{"formula": "Cu₄NaSb₂", "sg": "R3̄m, no. 166", "case": "r2SCAN structure", "xc": "r²SCAN+SOC + Boltzmann transport with a constant mean free path", "remark": "the same calculation in r2SCAN missed its lab check; the mean Hall coefficient's sign depends on the scattering that is assumed; so anisotropic that a polycrystal's value can lie far from the mean; numerically unsure, as it hardly conducts in one direction", "initial slope dρ_H/dB of the ordinary Hall resistivity for B ∥ a at 295 K (negative if electron-like) [×10⁻¹⁰ m³/C]": 17.4, "295 K low-field ordinary Hall coefficient (B along c, electrons negative, holes positive) [×10⁻¹⁰ m³/C]": 5.06, "ordinary Hall effect (OHE) coefficient averaged over orientations at 295 K (weak field, negative for electrons) [×10⁻¹⁰ m³/C]": 13.3}
{"formula": "Ba7Al4Ge9", "sg": "Fmm2", "case": "r2SCAN structure, axes c < a < b", "xc": "PBEsol + Boltzmann transport with a constant mean free path", "remark": "the same calculation in r2SCAN missed its lab check; so anisotropic that a polycrystal's value can lie far from the mean", "initial slope dρ_H/dB of the ordinary Hall resistivity for B ∥ a at 295 K (negative if electron-like) [×10⁻¹⁰ m³/C]": 13.4, "295 K ordinary Hall coeff. (low field, B along b, − for electrons, + for holes) [×10⁻¹⁰ m³/C]": 0.939, "295 K low-field ordinary Hall coefficient (B along c, electrons negative, holes positive) [×10⁻¹⁰ m³/C]": 4.52, "ordinary Hall effect (OHE) coefficient averaged over orientations at 295 K (weak field, negative for electrons) [×10⁻¹⁰ m³/C]": 6.28}
{"formula": "Ir₃Lu₅", "sg": "P6₃/mcm, no. 193", "case": "r2SCAN structure", "xc": "LAK + Boltzmann transport with a constant mean free path", "remark": "the same calculation in r2SCAN missed its lab check; the mean Hall coefficient's sign depends on the scattering that is assumed; may not be converged", "initial slope dρ_H/dB of the ordinary Hall resistivity for B ∥ a at 295 K (negative if electron-like) [×10⁻¹⁰ m³/C]": -8.53, "295 K low-field ordinary Hall coefficient (B along c, electrons negative, holes positive) [×10⁻¹⁰ m³/C]": 1.81, "ordinary Hall effect (OHE) coefficient averaged over orientations at 295 K (weak field, negative for electrons) [×10⁻¹⁰ m³/C]": -5.08}
{"formula": "Nb₄B₃C₂", "sg": "Cmcm, no. 63", "case": "r2SCAN structure, axes c < a < b", "xc": "PBEsol + Boltzmann transport with a constant mean free path", "remark": "the same calculation in r2SCAN missed its lab check; so anisotropic that a polycrystal's value can lie far from the mean", "initial slope dρ_H/dB of the ordinary Hall resistivity for B ∥ a at 295 K (negative if electron-like) [×10⁻¹⁰ m³/C]": -4.34, "295 K ordinary Hall coeff. (low field, B along b, − for electrons, + for holes) [×10⁻¹⁰ m³/C]": -5.49, "295 K low-field ordinary Hall coefficient (B along c, electrons negative, holes positive) [×10⁻¹⁰ m³/C]": -4.54, "ordinary Hall effect (OHE) coefficient averaged over orientations at 295 K (weak field, negative for electrons) [×10⁻¹⁰ m³/C]": -4.79}
{"formula": "FeB-type PtY", "case": "r2SCAN structure, axes b < c < a", "xc": "HSE06 + Boltzmann transport with a constant mean free path", "remark": "the same calculation in r2SCAN missed its lab check; a component's sign depends on the scattering that is assumed", "initial slope dρ_H/dB of the ordinary Hall resistivity for B ∥ a at 295 K (negative if electron-like) [×10⁻¹⁰ m³/C]": 0.323, "295 K ordinary Hall coeff. (low field, B along b, − for electrons, + for holes) [×10⁻¹⁰ m³/C]": -1.23, "295 K low-field ordinary Hall coefficient (B along c, electrons negative, holes positive) [×10⁻¹⁰ m³/C]": 0.317, "ordinary Hall effect (OHE) coefficient averaged over orientations at 295 K (weak field, negative for electrons) [×10⁻¹⁰ m³/C]": -0.195}
{"formula": "IrSb", "sg": "P63/mmc", "case": "r2SCAN structure", "xc": "HSE06 + Boltzmann transport with a constant relaxation time", "remark": "the same calculation in r2SCAN missed its lab check on Hall coefficients for a constant mean free path; the lattice has imaginary phonons at 295 K in one or more functionals; a component's sign depends on the scattering that is assumed", "initial slope dρ_H/dB of the ordinary Hall resistivity for B ∥ a at 295 K (negative if electron-like) [×10⁻¹⁰ m³/C]": 0.621, "295 K low-field ordinary Hall coefficient (B along c, electrons negative, holes positive) [×10⁻¹⁰ m³/C]": 1.80, "ordinary Hall effect (OHE) coefficient averaged over orientations at 295 K (weak field, negative for electrons) [×10⁻¹⁰ m³/C]": 1.01}
{"formula": "Zr₅Ge₃", "sg": "P6₃/mcm, no. 193", "case": "r2SCAN structure", "xc": "r²SCAN+SOC + Boltzmann transport with a constant relaxation time", "remark": "the same calculation in r2SCAN missed its lab check on Hall coefficients for a constant mean free path", "initial slope dρ_H/dB of the ordinary Hall resistivity for B ∥ a at 295 K (negative if electron-like) [×10⁻¹⁰ m³/C]": 0.049, "295 K low-field ordinary Hall coefficient (B along c, electrons negative, holes positive) [×10⁻¹⁰ m³/C]": 13.3, "ordinary Hall effect (OHE) coefficient averaged over orientations at 295 K (weak field, negative for electrons) [×10⁻¹⁰ m³/C]": 4.48}
{"formula": "Cu₂La", "sg": "P6/mmm, no. 191", "xc": "PBEsol + Boltzmann transport with electron-phonon scattering", "remark": "the same calculation in r2SCAN missed its lab check on Hall coefficients for a constant mean free path", "initial slope dρ_H/dB of the ordinary Hall resistivity for B ∥ a at 295 K (negative if electron-like) [×10⁻¹⁰ m³/C]": -0.774, "295 K low-field ordinary Hall coefficient (B along c, electrons negative, holes positive) [×10⁻¹⁰ m³/C]": -0.910, "ordinary Hall effect (OHE) coefficient averaged over orientations at 295 K (weak field, negative for electrons) [×10⁻¹⁰ m³/C]": -0.819, "phonon-limited μ_H at 295 K (from directional averages) [cm² V⁻¹ s⁻¹]": 4.7}
{"formula": "Sn₂Nb", "sg": "Fddd, no. 70", "case": "r2SCAN structure, axes a < b < c", "xc": "HSE06 + Boltzmann transport with a constant relaxation time", "remark": "the same calculation in r2SCAN missed its lab check on Hall coefficients for a constant mean free path; a component's sign depends on the scattering that is assumed", "initial slope dρ_H/dB of the ordinary Hall resistivity for B ∥ a at 295 K (negative if electron-like) [×10⁻¹⁰ m³/C]": -6.71, "295 K ordinary Hall coeff. (low field, B along b, − for electrons, + for holes) [×10⁻¹⁰ m³/C]": -5.66, "295 K low-field ordinary Hall coefficient (B along c, electrons negative, holes positive) [×10⁻¹⁰ m³/C]": -8.09, "ordinary Hall effect (OHE) coefficient averaged over orientations at 295 K (weak field, negative for electrons) [×10⁻¹⁰ m³/C]": -6.82}
{"formula": "Li2RhIn", "sg": "F-43m", "case": "r2SCAN structure", "xc": "LAK + Boltzmann transport with a constant relaxation time", "remark": "the same calculation in r2SCAN missed its lab check on Hall coefficients for a constant mean free path; the mean Hall coefficient's sign depends on the scattering that is assumed", "low-field Hall coefficient R_0 at T = 295 K [×10⁻¹⁰ m³/C]": 0.326}
{"formula": "Pd5ZnP", "sg": "P4/mmm", "case": "r2SCAN structure", "xc": "r²SCAN+SOC + Boltzmann transport with a constant mean free path", "remark": "the same calculation in r2SCAN missed its lab check", "initial slope dρ_H/dB of the ordinary Hall resistivity for B ∥ a at 295 K (negative if electron-like) [×10⁻¹⁰ m³/C]": 3.75, "295 K low-field ordinary Hall coefficient (B along c, electrons negative, holes positive) [×10⁻¹⁰ m³/C]": -0.561, "ordinary Hall effect (OHE) coefficient averaged over orientations at 295 K (weak field, negative for electrons) [×10⁻¹⁰ m³/C]": 2.31}
{"formula": "CsCl-type HgCa", "sg": "Pm3̄m, no. 221", "case": "r2SCAN structure", "xc": "LAK + Boltzmann transport with a constant mean free path", "remark": "the same calculation in r2SCAN missed its lab check; the mean Hall coefficient's sign depends on the scattering that is assumed", "low-field Hall coefficient R_0 at T = 295 K [×10⁻¹⁰ m³/C]": 0.368}
{"formula": "Zn₅Ba", "sg": "Cmcm, no. 63", "case": "r2SCAN structure, axes c < b < a", "xc": "LAK + Boltzmann transport with a constant relaxation time", "remark": "the same calculation in r2SCAN missed its lab check on Hall coefficients for a constant mean free path", "initial slope dρ_H/dB of the ordinary Hall resistivity for B ∥ a at 295 K (negative if electron-like) [×10⁻¹⁰ m³/C]": 5.23, "295 K ordinary Hall coeff. (low field, B along b, − for electrons, + for holes) [×10⁻¹⁰ m³/C]": 1.87, "295 K low-field ordinary Hall coefficient (B along c, electrons negative, holes positive) [×10⁻¹⁰ m³/C]": -2.94, "ordinary Hall effect (OHE) coefficient averaged over orientations at 295 K (weak field, negative for electrons) [×10⁻¹⁰ m³/C]": 1.39}
{"formula": "ullmannite NiSbS", "case": "r2SCAN structure", "xc": "HSE06 + Boltzmann transport with a constant mean free path", "remark": "the same calculation in r2SCAN missed its lab check; the mean Hall coefficient's sign depends on the scattering that is assumed; may not be converged", "low-field Hall coefficient R_0 at T = 295 K [×10⁻¹⁰ m³/C]": 6.39}
{"formula": "Mg3Cd", "sg": "P63/mmc", "case": "r2SCAN structure", "xc": "HSE06 + Boltzmann transport with a constant relaxation time", "remark": "the same calculation in r2SCAN missed its lab check on Hall coefficients for a constant mean free path", "initial slope dρ_H/dB of the ordinary Hall resistivity for B ∥ a at 295 K (negative if electron-like) [×10⁻¹⁰ m³/C]": 2.21, "295 K low-field ordinary Hall coefficient (B along c, electrons negative, holes positive) [×10⁻¹⁰ m³/C]": 1.28, "ordinary Hall effect (OHE) coefficient averaged over orientations at 295 K (weak field, negative for electrons) [×10⁻¹⁰ m³/C]": 1.90}
{"formula": "AuScGe", "sg": "P6₃mc, no. 186", "case": "r2SCAN structure", "xc": "PBEsol + Boltzmann transport with a constant mean free path", "remark": "the same calculation in r2SCAN missed its lab check; a component's sign depends on the scattering that is assumed", "initial slope dρ_H/dB of the ordinary Hall resistivity for B ∥ a at 295 K (negative if electron-like) [×10⁻¹⁰ m³/C]": -33.9, "295 K low-field ordinary Hall coefficient (B along c, electrons negative, holes positive) [×10⁻¹⁰ m³/C]": 81.6, "ordinary Hall effect (OHE) coefficient averaged over orientations at 295 K (weak field, negative for electrons) [×10⁻¹⁰ m³/C]": 4.58}